First-principles data

Within HSE06, orthorhombic LaMg₂VN₄ [Pmn2₁, No. 31] is found to have a calculated band gap of 3.50 eV.
Within r2SCAN, hexagonal Co₅Ge₂ [P6₃cm, No. 185] is found to have a calculated band gap of 0.00 eV.
monoclinic NbVO₄ [C2/c, No. 15] was studied in HSE06, where its calculated band gap equals 2.19 eV.
Tl3YAs2O6 [P-3m1] was studied in HSE06, where its calculated band gap equals 3.52 eV.
Within HSE06, KSrCu2F8 [I-4] is found to have a calculated band gap of 1.56 eV.
Within HSE06, monoclinic Zn(NH₃)₂Se₄ [P2₁, No. 4] is found to have a calculated band gap of 1.86 eV.
tetragonal Ba₅BiP₂ [I4/mcm, No. 140] was studied in HSE06, where its calculated band gap equals 0.07 eV.
monoclinic BaAg₂GeF₈ [P2/m, No. 10] was studied in HSE06, where its calculated band gap equals 3.83 eV.
Within HSE06, tetragonal RbNaMg₂As₂ [P4mm, No. 99] is found to have a calculated band gap of 1.50 eV.
Within HSE06, hexagonal CeYH₂Cl₄ [P-6m2, No. 187] is found to have a calculated band gap of 4.14 eV.
Within HSE06, CuIn2S3Cl [R-3m] is found to have a calculated band gap of 1.42 eV.
ScZrFeNi [F-43m] was studied in r2SCAN, where its calculated band gap equals 0.00 eV.
Within r2SCAN, orthorhombic Zr₂Ir₃Si₅ [Ibam, No. 72] is found to have a calculated band gap of 0.00 eV.
Within HSE06, trigonal Rb₃GdV₂O₈ [P-3m1, No. 164] is found to have a calculated band gap of 4.94 eV.
triclinic TiSn₄O₁₀ [P-1, No. 2] was studied in HSE06, where its calculated band gap equals 3.70 eV.
Within HSE06, triclinic Ag₂NiV₂Te₆ [P-1, No. 2] is found to have a calculated band gap of 0.00 eV.
rhombohedral LiGdSe₂ [R-3m, No. 166] was studied in HSE06, where its calculated band gap equals 2.35 eV.
Within r2SCAN, tetragonal Y₂NiPd₃Ga₄ [P-4m2, No. 115] is found to have a calculated band gap of 0.00 eV.
Within r2SCAN, cubic Rb₂NaAgF₆ [Fm-3m, No. 225] is found to have a calculated band gap of 1.29 eV.
Within r²SCAN+rVV10, monoclinic La₄FeCl₅ [C2/m, No. 12] is found to have a calculated band gap of 0.00 eV.
Within r²SCAN+rVV10, AgHfCl6 [C2/m] is found to have a calculated band gap of 0.56 eV.
Within HSE06, triclinic C₁₁H₁₁CaNO₇ [P-1, No. 2] is found to have a calculated band gap of 3.05 eV.
Within HSE06, triclinic C₁₆H₁₈Cu₃N₂O₁₈P₄ [P-1, No. 2] is found to have a calculated band gap of 4.05 eV.
triclinic C₁₃H₁₀BrNO₂ [P-1, No. 2] was studied in HSE06, where its calculated band gap equals 3.04 eV.
BaCaGaGeN [P21/m] was studied in HSE06, where its calculated band gap equals 0.29 eV.
Within r2SCAN, hexagonal CaSc₃ [P-6m2, No. 187] is found to have a calculated band gap of 0.00 eV.
Within GW (G₀W₀@r²SCAN), tetragonal Ba₃TiO₅ [I4/mcm, No. 140] is found to have a calculated band gap of 4.79 eV.
Within r2SCAN, orthorhombic Tl₂ErF₅ [Immm, No. 71] (remark: 4f levels left out) is found to have a calculated band gap of 4.24 eV.
C40 chromium disilicide [P6₂22, No. 180] was studied in r2SCAN, where its calculated band gap equals 0.57 eV. When it is measured, the band gap is 0.35 eV (C40 hexagonal, indirect).
triclinic C₄H₆CdO₆ [P-1, No. 2] was studied in HSE06, where its calculated band gap equals 4.31 eV.
Within r2SCAN, orthorhombic HfZrBi [Pnma, No. 62] is found to have a calculated band gap of 0.00 eV.
Within r2SCAN, rhombohedral Mn₃Co₃Si₂ [R3m, No. 160] is found to have a calculated band gap of 0.00 eV.